Computed values

Task: estimate the optB88-vdW//rev-vdW-DF2 result for the reaction (CH3)3CNH2* → (CH3)3CNH* + H* on Mo(110) precovered with 2.3 (Cp) per nm² (1.75 nm² cell) (remark: the same calculation in rev-vdW-DF2 missed its lab check on clean surfaces' barriers; the clean surface's cell may differ in width).
Answer: ΔEa,app (covered − clean), with gas-phase reference states 0.27 eV

Task: estimate the r2SCAN+rVV10//rev-vdW-DF2 result for HCOOH* → HCOO* + H* on Ru(0001) precovered with 0.6 cymene nm⁻² (1.59 nm² cell, cymene: p-cymene) (remark: the same calculation in rev-vdW-DF2 missed its lab check on clean surfaces' barriers; the clean surface's cell may differ in width).
Answer: ΔEa,app (covered − clean), with gas-phase reference states -0.01 eV

Q: What does r2SCAN+rVV10//rev-vdW-DF2 give for SiH3N(CH3)2* → SiH2N(CH3)2* + H* on Cl-precovered Ni/Si-terminated NiSi(111) (6.9 Cl/nm²) (A = 1.16 nm²) (remark: the same calculation in rev-vdW-DF2 missed its lab check on clean surfaces' barriers; the surface itself rearranges; the layer rearranges into a higher form than its reference, and a lower one may exist; the clean surface's value is doubtful; it binds differently on the clean surface)?
A: The ΔEa,app (covered − clean), with gas-phase reference states is 1.21 eV.

Task: estimate the optB88-vdW//rev-vdW-DF2 result for O transfer to the surface (MoOCl4* → MoCl4* + O*) on the Si-terminated (112) slab of tetragonal MoSi2 with a preadsorbed I layer of 5.6 atoms nm⁻² (A = 1.24 nm²) (remark: the same calculation in rev-vdW-DF2 missed its lab check on clean surfaces' barriers; the barrier may be too high, as the path starts above the reactants' lowest state; the surface itself rearranges; the layer rearranges into a higher form than its reference, and a lower one may exist; the search may have missed a lower arrangement of the layer; it binds differently on the clean surface; the clean surface's value is doubtful).
Answer: ΔEa,app (covered − clean), with gas-phase reference states 2.90 eV

Task: estimate the RPBE//rev-vdW-DF2 result for the reaction SiH* → H* + Si* on Si-terminated Mo3Si(110) precovered with 14.8 Si per nm² (A = 1.35 nm²) (remark: the layer has a lower arrangement that the search missed).
Answer: ΔEa,app (covered − clean), with gas-phase reference states 1.06 eV

Task: estimate the optB88-vdW//rev-vdW-DF2 result for the reaction CH3OH* → CH2OH* + H* on Ir(111) precovered with 2.5 Me-amd per nm² (1.61 nm² cell, Me-amd: N,N'-dimethylacetamidinate) (remark: the same calculation in rev-vdW-DF2 missed its lab check on clean surfaces' barriers; it binds differently on the clean surface; the clean surface's cell may differ in width).
Answer: ΔEa,app (covered − clean), with gas-phase reference states 0.06 eV

Task: estimate the optB88-vdW//rev-vdW-DF2 result for the reaction Rh(acac)(cod)* → Rh(acac)* + cod* on Rh(211) precovered with 5.6 Al per nm² (1.78 nm² cell, acac: acetylacetonate, cod: 1,5-cyclooctadiene) (remark: the same calculation in rev-vdW-DF2 missed its lab check on clean surfaces' barriers; the clean surface was searched harder than the layer).
Answer: ΔEa,app (covered − clean), with gas-phase reference states 0.48 eV

Q: What does RPBE//rev-vdW-DF2 give for the reaction Co(EtCp)2* → Co(cyclo[C(CHCH3)CHCHCHCH])(EtCp)* + H* on Si-terminated CoSi2(111) precovered with 16.1 Si per nm² (A = 1.49 nm²) (remark: it binds differently on the clean surface)?
A: The ΔEa,app (covered − clean), with gas-phase reference states is -0.11 eV.

Q: What does rev-vdW-DF2 give for TiBr* decomposition into Ti* and Br* on the Al-terminated (110) surface of Al3Ti precovered with 5.7 Al(CH3) species per nm² (A = 1.4 nm²) (remark: this method missed its lab check on clean surfaces' barriers; the layer has a lower arrangement that the search missed; the barrier may be too high, as the path starts above the reactants' lowest state; the saddle has no imaginary mode on a rigid slab; counts from the reactant's rearranged layer; the top may be too high, as its layer is in a higher form than the reactant's; the search may have missed a lower arrangement of the layer)?
A: The ΔEa,app (covered − clean), with gas-phase reference states is -0.49 eV.

Task: estimate the RPBE//rev-vdW-DF2 result for the reaction ScBr3* → ScBr2* + Br* on Al/Sc-terminated Al3Sc(111) precovered with 3.4 CH3CH(CH2)CH3 per nm² (1.16 nm² cell) (remark: the barrier may be too high, as the path starts above the reactants' lowest state; the saddle has no imaginary mode on a rigid slab; the layer rearranges into a higher form than its reference, and a lower one may exist).
Answer: ΔEa,app (covered − clean), with gas-phase reference states 2.82 eV

Task: estimate the r2SCAN+rVV10//rev-vdW-DF2 result for SiH3N(CH3)2(ads) → SiH2N(CH3)2(ads) + H(ads) on TaSi2(10-12) (Si termination, Si precoverage 11.8 nm⁻²) (A = 1.53 nm²) (remark: the same calculation in rev-vdW-DF2 missed its lab check on clean surfaces' barriers; the saddle has no imaginary mode on a rigid slab; it binds differently on the clean surface).
Answer: ΔEa,app (covered − clean), with gas-phase reference states 1.09 eV

Q: What does rev-vdW-DF2 give for the reaction Ti(N(CH3)2)2Cl2* → Ti(CH3NCH2)(N(CH3)2)Cl2* + H* on Si-terminated C54-TiSi2(111) precovered with 3.7 N(CH3)2 per nm² (A = 1.36 nm²) (remark: this method missed its lab check on clean surfaces' barriers; it binds differently on the clean surface)?
A: The ΔEa,app (covered − clean), with gas-phase reference states is 1.64 eV.

Q: What does rev-vdW-DF2 give for the reaction Al(CH3)3I* → Al(CH3)3* + I* on Al-terminated Al3Ta(110) precovered with 8.6 C per nm² (1.4 nm² cell) (remark: this method missed its lab check on clean surfaces' barriers; the layer has a lower arrangement that the search missed; the surface itself rearranges; counts from the reactant's rearranged layer; may include a further rebuilding of the surface; the saddle is mainly another motion than the bond's breaking; the clean surface's value is doubtful)?
A: The ΔEa,app (covered − clean), with gas-phase reference states is -0.92 eV.

Task: estimate the optB88-vdW//rev-vdW-DF2 result for the reaction Si3H8* + F* → SiH3SiH2SiH2* + HF* on Ru/Si-terminated CsCl-type RuSi(110) precovered with 12.3 F per nm² (A = 0.97 nm²) (remark: the same calculation in rev-vdW-DF2 missed its lab check on clean surfaces' barriers; the layer has a lower arrangement that the search missed; the barrier may be too high, as the path starts above the reactants' lowest state; the surface itself rearranges; the layer rearranges into a lower form than its reference; may include a further rebuilding of the surface; the clean surface was searched harder than the layer).
Answer: ΔEa,app (covered − clean), with gas-phase reference states 3.72 eV

Task: estimate the optB88-vdW//rev-vdW-DF2 result for the surface step Al(CH3)2Cl* → Al(CH3)Cl* + CH3* on Al-terminated θ-CuAl2(001) with a preadsorbed dmap coverage of 2.2 nm⁻² (1.83 nm² cell, dmap: 1-dimethylamino-2-propoxide) (remark: the same calculation in rev-vdW-DF2 missed its lab check on clean surfaces' barriers; the surface itself rearranges; the layer rearranges into a higher form than its reference, and a lower one may exist; getting through the layer probably has a higher barrier; it binds differently on the clean surface; the clean surface's cell may differ in width).
Answer: ΔEa,app (covered − clean), with gas-phase reference states 0.20 eV

Task: estimate the optB88-vdW//rev-vdW-DF2 result for the reaction Ni(CH2CHCH2)(Cp)* → Ni(Cp)* + CH2CHCH2* on Al/Ni-terminated NiAl(110) precovered with 12.8 Al per nm² (0.94 nm² cell) (remark: the same calculation in rev-vdW-DF2 missed its lab check on clean surfaces' barriers; the barrier may be far too high, as the path may not begin at the reactant's lowest pose; the surface itself rearranges; it binds differently on the clean surface; the clean surface's value is doubtful).
Answer: ΔEa,app (covered − clean), with gas-phase reference states -1.19 eV